{"formula": "beta-Zr2O9P2", "xc": "DFT (r2SCAN)", "rate of change of band-gap energy with temperature at 300 K [meV/K]": -0.57, "zero-point motion correction to the bandgap [meV]": -714, "vibrational correction to the energy gap at 300 K including zero-point motion [meV]": -793, "band gap shift ΔE_g at 300 K relative to 0 K [meV]": -79, "mean ε_∞": 3.30}
{"formula": "BaAg2SnTeS3", "sg": "P1", "xc": "r2SCAN+rVV10 and r2SCAN", "frequency of the strongest Raman-active phonon [cm⁻¹]": 329, "area percentage of the strongest Raman peak": 33, "differential Raman cross section per unit volume of the strongest line [×10⁻⁹ per cm per sr]": 4700, "spectrally integrated Raman efficiency (all bands) [×10⁻⁹ per cm per sr]": 14000, "mean ε_∞": 6.88}
{"formula": "TaCuAg2Te4", "sg": "P-42m, #111", "xc": "r2SCAN+rVV10", "calculated lowest direct bandgap [eV]": 1.77, "calculated E_g (with SOC) [eV]": 1.21}
{"formula": "ordered Ba3Sb0.5P1.5", "sg": "P21/m, #11", "case": "for T = 300 K", "xc": "r2SCAN+rVV10", "frequency at 50% cumulative lattice thermal conductivity [cm⁻¹]": 28, "frequency at 90% cumulative lattice thermal conductivity [cm⁻¹]": 76}
{"formula": "Zr2Co2In", "sg": "P4/mbm", "xc": "DFT (r2SCAN)", "first moment of the normalized zirconium partial phonon density of states [cm⁻¹]": 152, "first moment of the normalized cobalt partial phonon density of states [cm⁻¹]": 178, "first moment of the normalized indium partial phonon density of states [cm⁻¹]": 120}
{"formula": "Sn2Na3ClF6", "sg": "R-3c, #167", "xc": "DFT (r2SCAN)", "phonon contribution to the Helmholtz free energy (T = 50 K) [meV per atom]": 38, "phonon contribution to the Helmholtz free energy (T = 100 K) [meV per atom]": 34, "phonon contribution to the Helmholtz free energy (T = 200 K) [meV per atom]": 16, "phonon contribution to the Helmholtz free energy (T = 298 K) [meV per atom]": -12, "phonon contribution to the Helmholtz free energy (T = 600 K) [meV per atom]": -139, "phonon contribution to the Helmholtz free energy (T = 1000 K) [meV per atom]": -365}
{"formula": "Na2Si2O5", "sg": "P21/c, #14", "xc": "hybrid DFT (HSE06)", "ion-clamped dielectric constant": 2.26, "refractive index n": 1.50, "optical birefringence": 0.015, "sub-bandgap reflectance": 0.040, "electronic part of the polarisability (α_el) [Å³ per formula unit]": 8.22, "lab value": "refractive index 1.51 (monoclinic, at 589 nm, middle principal value)"}
{"formula": "Sr4P2O", "sg": "Cmce, #64", "xc": "r2SCAN+rVV10", "max. phonon frequency [cm⁻¹]": 469, "arithmetic mean of the phonon frequencies [cm⁻¹]": 165, "Θ_D from the first moment of the phonon DOS [K]": 316, "largest gap in the vibrational density of states (VDOS) [cm⁻¹]": 78, "phonon zero-point energy E_ZP [meV per atom]": 30.7, "constant-volume specific heat (Cv, 298 K) [kJ/(kg K)]": 0.381}
{"formula": "InScY2S6", "sg": "R3, #146", "xc": "DFT (r2SCAN)", "ion-clamped dielectric constant": 6.56, "phonon contribution to the static permittivity": 11.9, "refractive index n": 2.56, "optical birefringence": 0.007, "sub-bandgap reflectance": 0.192, "electronic part of the polarisability (α_el) [Å³ per formula unit]": 36.4}
{"formula": "Ga2Te5", "sg": "C2/m, #12", "xc": "r2SCAN+rVV10 and r2SCAN", "frequency of the most intense IR-active phonon [cm⁻¹]": 64, "band strength A of the most intense IR absorption [km/mol]": 717, "total IR intensity [km/mol]": 1581, "maximum polar-mode LO frequency ω_LO [cm⁻¹]": 244}
{"formula": "GeO", "sg": "Pmn21, #31", "case": "n-type carriers", "xc": "r2SCAN + spin-orbit coupling", "absolute Seebeck coefficient S(T = 600 K) at doping level N = 1e+18 cm⁻³ [uV/K]": -610, "absolute Seebeck coefficient S(T = 600 K) at doping level N = 1e+19 cm⁻³ [uV/K]": -412, "absolute Seebeck coefficient S(T = 600 K) at doping level N = 1e+20 cm⁻³ [uV/K]": -221, "absolute Seebeck coefficient S(T = 600 K) at doping level N = 1e+21 cm⁻³ [uV/K]": -72}
{"formula": "CrVO4-type InPO4", "case": "n-type carriers", "xc": "r2SCAN + spin-orbit coupling", "absolute Seebeck coefficient S(T = 600 K) at doping level N = 1e+18 cm⁻³ [uV/K]": -460, "absolute Seebeck coefficient S(T = 600 K) at doping level N = 1e+19 cm⁻³ [uV/K]": -266, "absolute Seebeck coefficient S(T = 600 K) at doping level N = 1e+20 cm⁻³ [uV/K]": -102}